{"compound": "GeIn2Te4", "system": "2D form, -1.5% biaxial strain in its plane", "method": "r²SCAN", "electron work function [eV]": 5.24}
{"compound": "Cd2PCl", "system": "sheet", "method": "GGA-PBEsol", "remark": "doubtful", "electron work function [eV]": 4.69}
{"compound": "TiPBr", "system": "2D form", "method": "GGA-PBEsol", "electron work function [eV]": 5.45}
{"compound": "NbWS3Se", "system": "2D form, +1.5% uniaxial strain in its plane, at right angles to a shortest lattice vector", "method": "DFT-LDA", "remark": "doubtful", "electron work function [eV]": 6.09}
{"compound": "NbHfSe2Te2", "system": "2D form", "method": "GGA-PBEsol", "remark": "doubtful", "electron work function [eV]": 4.55}
{"compound": "NbScSe2Te2", "system": "2D form", "method": "GGA-PBE", "electron work function [eV]": 5.06}
{"compound": "Ni3VTe8", "system": "2D form, +1.5% biaxial strain in its plane", "method": "DFT-LDA", "electron work function [eV]": 4.69}
{"compound": "W2NbS5Se", "system": "2D form", "method": "rSCAN", "remark": "doubtful", "electron work function [eV]": 5.84}
{"compound": "V2S3Se", "system": "sheet", "method": "AM05", "remark": "doubtful", "electron work function [eV]": 5.74}
{"compound": "Re2S3Se", "system": "sheet", "method": "LDA+SOC", "remark": "doubtful: the cells may differ in a second way, such as a distortion that only some of them made, so their differences needn't come from the stated change", "electron work function [eV]": 4.68}
{"compound": "TaSe2", "system": "2D form, +1.5% uniaxial strain along a shortest lattice vector", "method": "DFT-LDA", "electron work function [eV]": 5.65}
{"compound": "SbNbTe4", "system": "2D form", "method": "GGA-PBEsol", "remark": "doubtful", "electron work function [eV]": 4.36}